Calculated properties

Task: estimate the r2SCAN result for a neutral Sn vacancy (next to 4 Ge) in Sn3Ge3Si4 in Cm (30-atom cell, from the pure elements) (remark: doubtful: it includes the strain energy of another functional's geometry).
Answer: defect formation enthalpy ΔHf 2.06 eV

Q: What does AM05 give for neutral interstitial H in tungstia in #63 (32-atom host supercell, chemical potentials taken from the elemental phases) (remark: doubtful: it includes the strain energy of another functional's geometry)?
A: The defect formation enthalpy ΔHf is 2.58 eV.

Q: What does PBE give for a neutral Al interstitial in Zr10Al6O in #162 (34-atom host supercell, chemical potentials taken from the elemental phases)?
A: The defect formation enthalpy ΔHf is 1.35 eV.

Task: estimate the PBE+D3(BJ) result for neutral Zn on the Mg site in ordered Mg0.5Zn0.5O in #31 (32-atom host supercell, chemical potentials taken from the elemental phases) (remark: doubtful: it includes the strain energy of another functional's geometry).
Answer: defect formation enthalpy ΔHf 2.37 eV

Q: What does PBEsol give for a neutral Sb interstitial in GeSb2Se4 in #166 (28-atom host supercell, chemical potentials taken from the elemental phases)?
A: The defect formation enthalpy ΔHf is 1.80 eV.

Q: What does PBEsol give for a neutral C vacancy defect (site 1 of 4) in TaSi3C4 in #156 (32-atom host supercell, chemical potentials taken from the elemental phases)?
A: The defect formation enthalpy ΔHf is 0.51 eV.

Q: What does PBEsol give for a neutral Si vacancy defect (site 3 of 4) in GeSi4C in #156 (24-atom host supercell, chemical potentials taken from the elemental phases)?
A: The defect formation enthalpy ΔHf is 2.54 eV.

Task: estimate the r²SCAN+D4 result for a neutral Hg vacancy defect in ordered Hg0.25Zn0.75S in #115 (biaxial ε∥ = +1.2%, (001) plane in the ordered lattice's basis, cell size 32 atoms, μi at pure-element values).
Answer: defect formation enthalpy ΔHf 2.84 eV